When SnMgNa₂ in P6₃/mmc is calculated with r2SCAN, the bulk modulus B is 26 GPa.

When CrCoBi₂O₆ in R3 is calculated with r2SCAN+U, the bulk modulus B is 140 GPa.

When Sc₂Cu₃YS₆ in P2/m is calculated with r2SCAN, the bulk modulus B is 76 GPa.

When Cu2HgGeTe3S in Cm is calculated with r2SCAN+rVV10, the bulk modulus B is 59 GPa.

When In₂AgLa₃S₈ in I4̄2d is calculated with r2SCAN, the bulk modulus B is 55 GPa.

When WTaC₂ in P6̄m2 is calculated with r2SCAN, the bulk modulus B is 348 GPa.

We ran r2SCAN on Sr₄GeSiB₄O₁₄ in P1 and found that its bulk modulus B is 106 GPa.

We ran r2SCAN on ordered Ga₀.₂Al₀.₈As in I4̄ and found that its bulk modulus B is 75 GPa.

When SnCdPd₂Ba in P4/nmm is calculated with r2SCAN, the bulk modulus B is 64 GPa.

We ran r2SCAN+rVV10 on InBiSe₂ in P6₃/mmc and found that its bulk modulus B is 41 GPa.

When CrTaGe in P6̄2m is calculated with r2SCAN, the bulk modulus B is 156 GPa.

We ran r2SCAN on Nb₂HfC₂ in Immm and found that its bulk modulus B is 214 GPa.

When SnBeSb₂ in P4̄m2 is calculated with r2SCAN+rVV10, the bulk modulus B is 54 GPa.

We ran r2SCAN+rVV10 on AlSiSe in R3̄m and found that its bulk modulus B is 38 GPa.

We ran r2SCAN on Ta₂Cu₃Li₃Te₈ in R3m and found that its bulk modulus B is 18 GPa.

We ran r2SCAN on Mg₂SrSb₂ in P3̄m1 and found that its bulk modulus B is 41 GPa.